DFT results

With r2SCAN, we obtain for CaYPd4Si2P2 (P4mm) (uniaxially strained by +1% along [110]) a density of states within about 0.2 eV of the Fermi level of 0.383 states/eV per atom, an energy relative to the unstrained cell of 0.504 meV/atom and a uniaxial stress, positive in tension of 0.949 GPa.

Calculations on SnPb3Se2Te2 (Cmmm) with r2SCAN yield a computed band gap of 0.00 eV.

With MACE-MPA-0 (machine-learned potential), we obtain for Fe3Ru5 (P2/m) a shear modulus (Hill average) of 122.1 GPa, a Young's modulus (Hill average) of 309.3 GPa, a highest zone-centre vibration of the computed cell of 187.4 cm⁻¹, a Poisson's ratio (Hill average) of 0.267, a longitudinal speed of sound in a polycrystal of 5.979 km/s and a transverse speed of sound in a polycrystal of 3.373 km/s.

With r²SCAN+D3(BJ), we obtain for C2H8FN4O4P (Cc) (uniaxially strained by -1.5% along [001]) a computed smallest direct gap of 5.584 eV.

Calculations on LaSc3O6 (Imm2) (biaxially strained by -0.5% in the (010) plane) with PBEsol yield a computed band gap of 3.59 eV.

Calculations on C32H26P2O4 (P-1) with HSE06+D3(BJ) yield a mean electron mass of 2.18 electron masses.

Calculations on CdHg2Te3 (Cmc21) with mBJ yield a computed smallest direct gap of 0.554 eV.

Calculations on CrNi2 (Pnma) with HSE06 yield an energy of formation of 0.59 eV per atom.